{"compound": "intermetallic CoAuCuSn₃", "space_group": "#164", "method": "r²SCAN+rVV10", "density of electronic states g(E) within roughly 0.4 eV on either side of the Fermi level [states/eV per atom]": 0.471}
{"compound": "B2 VRu", "space_group": "Pm-3m", "system": "In substituting for V, 12.5% In", "method": "PBEsol", "density of electronic states g(E) within roughly 0.4 eV on either side of the Fermi level [states/eV per atom]": 1.347, "DOS spin polarization near EF [%]": 20.14, "cell spin magnetic moment [μ_B]": 2.997, "largest atomic spin magnetic moment [μ_B]": 0.482}
{"compound": "NbMo2RuN4", "space_group": "P3m1", "system": "neutral Nb vacancy, 32-atom cell", "method": "HSE06", "density of electronic states g(E) within roughly 0.4 eV on either side of the Fermi level [states/eV per atom]": 0.369}
{"compound": "intermetallic ZrNiCu₄", "space_group": "#216", "system": "vanadium atom occupying a Zr lattice site, V doping level: 25%", "method": "HSE06", "density of electronic states g(E) within roughly 0.4 eV on either side of the Fermi level [states/eV per atom]": 0.354}
{"compound": "TaTi₃Si₂Ge₂", "space_group": "#25", "system": "Zr_{Ta}, 1 in every 4 substituted", "method": "PBEsol", "density of electronic states g(E) within roughly 0.4 eV on either side of the Fermi level [states/eV per atom]": 0.588}
{"compound": "Sc2RuZn4", "space_group": "P4/nmm", "system": "Zr substituting for Sc (10-fold site), 1 in 8", "method": "vdW-DF2", "density of electronic states g(E) within roughly 0.4 eV on either side of the Fermi level [states/eV per atom]": 0.440}
{"compound": "BaNi2SnSb", "space_group": "P4/nmm", "system": "Mg substituting for Sn, 10% Mg", "method": "SCAN+rVV10", "density of electronic states g(E) within roughly 0.4 eV on either side of the Fermi level [states/eV per atom]": 0.696}
{"compound": "intermetallic UGa₃", "space_group": "#221", "system": "neutral Vac_{U}, supercell of 32 atoms", "method": "PBEsol", "density of electronic states g(E) within roughly 0.4 eV on either side of the Fermi level [states/eV per atom]": 1.259, "DOS spin polarization near EF [%]": 3.12, "cell spin magnetic moment [μ_B]": 2.864, "largest atomic spin magnetic moment [μ_B]": 1.934}
{"compound": "B2 NiAl", "space_group": "Pm-3m", "system": "Ta substituting for Ni, 1 in 16", "method": "MS-PBEl", "density of electronic states g(E) within roughly 0.4 eV on either side of the Fermi level [states/eV per atom]": 0.518}
{"compound": "tantalum tungsten molybdenum phosphide TaWMoP₃", "space_group": "#187", "system": "Zr_{Ta} (site 1 of 2), 1 in every 6 substituted", "method": "r²SCAN+SOC", "density of electronic states g(E) within roughly 0.4 eV on either side of the Fermi level [states/eV per atom]": 0.404}
{"compound": "intermetallic La₄Pt₃Zn", "space_group": "#25", "system": "Cd_{Zn}, 1 in every 4 substituted", "method": "r²SCAN+SOC", "density of electronic states g(E) within roughly 0.4 eV on either side of the Fermi level [states/eV per atom]": 0.752}
{"compound": "Mo3B2", "space_group": "P4/mbm", "system": "Zr substituting for Mo (12-fold site), 1 in 18", "method": "PBEsol", "density of electronic states g(E) within roughly 0.4 eV on either side of the Fermi level [states/eV per atom]": 0.530}